Calculated properties

C<sub>6</sub>H<sub>8</sub>As<sub>2</sub> in #14; DFT (r2SCAN); computed band gap 1.2 eV
YScN<sub>2</sub> in #12, -3% [010] uniaxial strain; DFT (r2SCAN); computed band gap 0.3 eV
MgHg<sub>2</sub>Zn<sub>2</sub>Te<sub>5</sub> in #44; r²SCANh; computed band gap 1.2 eV
PbCd<sub>2</sub>STe<sub>2</sub> in #44, +1% (001) biaxial strain; hybrid DFT (HSE06); computed band gap 1.6 eV
BaSrLaBiO<sub>6</sub> in #8; B1WC; computed band gap 3.6 eV
Rb2O8IBr in I-4m2; DFT-PBEsol; computed band gap 2.3 eV
Mo<sub>3</sub>VS<sub>8</sub> in #187, under an applied pressure of 1.5 GPa; rev-vdW-DF2; computed band gap 0.0 eV
Cs<sub>2</sub>CuIrCl<sub>6</sub> in #225; r²SCAN0; computed band gap 3.1 eV
C<sub>6</sub>H<sub>6</sub>N<sub>2</sub>O<sub>4</sub>S in #9, [001], [010] shear strain component = +2.25%; HSE06+D3; computed band gap 3.9 eV
Hg<sub>2</sub>STe in #26, at the lattice parameters of Cd<sub>2</sub>STe; AM05; computed band gap 0.0 eV
Y<sub>5</sub>NiSe<sub>4</sub> in #87, +1.6% (001) biaxial strain; HISS; computed band gap 0.0 eV
Ge5H10N2Te2 in C2/c, at 6 GPa; DFT (LDA); computed band gap 1.7 eV